rev-vdW-DF2 gives CHCCHCHCC on Al-terminated D0₂₃-ZrAl₃(110) a shortest interfacial C–Al bond, adsorbate C to surface Al of 2.00 Å, a shortest interfacial C–Zr bond, adsorbate C to surface Zr of 2.38 Å, a longest C–C bond in the adsorbed species of 1.46 Å and a r_max(C–H), adsorbate-internal bonds of 1.11 Å.
rev-vdW-DF2 predicts that CHCCHCC adsorbed on the mixed aluminum/cobalt-terminated (110) face of CoAl already carrying 14.3 aluminum adatoms per square nanometer (0.91 nm² cell) (remark: the surface itself rearranges) has a shortest interfacial C–Al bond, adsorbate C to surface Al of 1.99 Å, a longest C–C bond in the adsorbed species of 1.43 Å and a r_max(C–H), adsorbate-internal bonds of 1.11 Å.